Computed values

TASK run on an O vacancy near the interface of amorphous HfO2 on amorphous In3GaZn2O8, 4.4 Å into the amorphous HfO2 from interface 1, at a site bonded to 3 Hf (remark: one site in one model; shallow levels aren't counted; the defect moves or rebonds away from this site; a lower structure may be missing) finished: stable charge across the gap of amorphous In3GaZn2O8 = 2 e
HISS run on O vacancy with added H near the amorphous Al2O3/amorphous In3GaZn2O8 interface, distance from interface 1 into the amorphous In3GaZn2O8: 1.3 Å (remark: one site in one model; shallow levels aren't counted; the passivant doesn't stay bonded at the defect; includes a wider rearrangement of the stack) finished: stable charge across the gap of amorphous In3GaZn2O8 = 3 e